Crystal, Space group, System, Functional, Remark, Result, measured
TiO2 (titanium oxide), "P3_221, no. 154", "(10-11) facet, film thickness 3.9 Å", vdW-DF-cx, -, ionization energy 7.49 eV, TiO2 (phase not stated): ionisation energy = 7.3 eV
SnMgO2 (tin magnesium oxide), "Aem2, no. 39", "two-dimensional crystal, 3L", rVV10, -, electron affinity 3.81 eV, -
ordered Si2.5Ge0.5N4, "Pm, no. 6", -, PBEsol, -, density 3.577 g/cm3; ⟨d_NN⟩ 1.742 Å; cell parameter a 7.680 Å; lattice constant b 2.939 Å; c-axis lattice parameter 7.703 Å; β (conventional cell) 119.8 °, -
SrCaHgSn intermetallic, "I-4m2, no. 119", -, PBEsol, -, volume per atom 29.2 Å3/atom, -
CaZrAl2Pb2 intermetallic, "I4mm, no. 107", "(1 0 0) facet, film thickness 8.5 Å", PBEsol, doubtful, "near-Fermi-level density of states (DOS, window half-width ≈ 0.2 eV) 0.683 states/eV per atom", -
FeCo3Ni3Ge, P4mm, "Al substituting for Fe, 1 in 4", r2SCAN, -, "near-Fermi-level density of states (DOS, window half-width ≈ 0.4 eV) 0.667 states/eV per atom; spin polarization around the Fermi energy -55.08 %; net spin magnetisation per cell 32.53 μB; max. atomic spin moment m_s 3.024 μB", -
NiWO4, P2/c, "(001) surface, 9.9 Å film", PBE, -, electron affinity 5.97 eV, -
As2 Ga4 P1 Sb1, "R3m, no. 160", -, PBEsol, -, "near-Fermi-level density of states (DOS, window half-width ≈ 0.4 eV) 0.042 states/eV per atom", -
Mg2Zn2SnSiO8, Imm2, -, r²SCAN+D3(BJ)-ATM, -, mean electronic dielectric constant ε_∞ 3.621; direction-averaged n(0) 1.903, -
K2NaAlAs2 (potassium sodium aluminum arsenide), "Ibam, no. 72", -, HSE06@PBE, -, computed bandgap energy 1.68 eV, -
Mo3 Se4 Te4 W1, "Imm2, no. 44", "neutral W antisite on the Mo site (next to 3 Se and 3 Te), 24 atoms per supercell, pure elements as reference", PBE, doubtful: it includes the strain energy of another functional's geometry, ΔE_f 0.35 eV, -
HfTiSi4, Amm2, "(010) surface, 7.2 Å film", LDA, -, "near-Fermi-level density of states (DOS, window half-width ≈ 0.2 eV) 0.727 states/eV per atom", -